Crystal	Space group	System	Theory	Volume [A^3/atom]
rhombohedral BrMg$_2$P	R3m, rhombohedral	-2% biaxial strain in the (11-20) plane	DFT-PBE	28